amorphous SiO2 with 4.1 OH per nm², reaction O-H* + HfCp2Cl2 → O-Hf(C5H5)2Cl* + HCl (HfCp2Cl2 = dichlorobis(cyclopentadienyl)hafnium) at a full inhibitor layer of bis(dimethylamino)dimethylsilane (bound by SiMe2(NMe2)2 + H* → SiC4H12N* + C2H7N; 2.1 per nm²), 1.45 nm² cell, gas at 10 Pa by transition-state theory on HSE06-D3(BJ)//r²SCAN+rVV10 (remark: not checked against measurements; an unconfirmed saddle; one patch of a glass that a learned potential made; the slab has a lower form; with estimated vibrations) => lg(r_net / s⁻¹) per site, competing pathways excluded, T = 150 °C -14.5, lg(r_net / s⁻¹) per site, competing pathways excluded, T = 250 °C -12.4, lg(r_net / s⁻¹) per site, competing pathways excluded, T = 350 °C -10.9